Formula; Symmetry; Case; Theory; Density of electronic states g(E) within roughly 0.4 eV on either side of the Fermi level [states/eV per atom]
rhombohedral Ag4Cu3; R-3m; neutral Ag monovacancy (next to 12 Ag), 28 atoms per supercell; r2SCAN; 0.266
Cs2TaBr2I4; C2/m; K substituting for Cs, 1 in 8; r²SCAN+D3(BJ); 0.682